| Compound | Symmetry | Method | Heat of formation [eV/atom] | observed |
|---|---|---|---|---|
| trigonal MgGaGeN3 | P3m1, no. 156 | r²SCAN | -0.6 | - |
| cubic MgNi2Ga | Fm-3m, no. 225 | r²SCAN | -0.3 | - |
| rhombohedral Sc15Pd4Al5 | R3m, no. 160 | r²SCAN | -0.5 | - |
| orthorhombic Ba3Ag2O5 | Pbca, no. 61 | r²SCAN | -1.8 | - |
| triclinic Sr5Rh16O32 | P1, no. 1 | r²SCAN | -1.4 | - |
| hexagonal Mg2InN | P63/mmc, no. 194 | r²SCAN | -0.6 | - |
| VO | R-3 | r²SCAN | -2.2 | VO (face-centred cubic, Fm-3m): formation enthalpy = -431.8 kJ/mol (298 K) |
| hexagonal La3MnGaSe7 | P63, no. 173 | r²SCAN+rVV10 | -1.8 | - |
| Sr2AgAlAs2Se | R3m | HSE | -1.1 | - |
| rhombohedral UTe15O48 | R-3, no. 148 | r²SCANh | -1.1 | - |
| Ac2BiO2 | I4/mmm | r²SCAN | -2.9 | - |
| tetragonal MgScInS4 | P4122, no. 91 | r²SCAN+rVV10 | -1.6 | - |
| rhombohedral ScAl(BO3)2 | R-3, no. 148 | r²SCAN | -3.1 | - |
| trigonal PbHf2O6 | P321, no. 150 | r²SCAN | -2.8 | - |
| orthorhombic magnesium hafnate | Pna21, no. 33 | r²SCAN | -3.4 | - |
| La16Au24Al7Pb | Fmm2 | r²SCAN | -0.9 | - |